{"formula": "transition state for diffusion of Cl into the Mo/Si-terminated tetragonal MoSi2(110) surface", "case": "1.9 chlorine atoms per square nanometre, between its most stable site on the surface and its most stable site 2.15 to 4.3 Å down", "xc": "rev-vdW-DF2", "remark": "the saddle leads to a state with a displaced host atom", "largest atomic displacement in the host lattice [angstrom]": 1.29, "deformation energy E_def of the host lattice [eV]": 5.14}
{"formula": "subsurface interstitial N under the Si/Ti-terminated TiSi(210) surface", "case": "axes b < c < a, the most weakly bound atom of an adsorbed layer of 5.1 N atoms/nm² (5 per cell), with the others left on the surface, most stable site up to 2.15 Å deep", "xc": "rev-vdW-DF2", "maximum host displacement Δr_max due to all N atoms in the cell [angstrom]": 0.43, "lattice distortion energy of the host per cell, induced by all N atoms together [eV]": 2.05}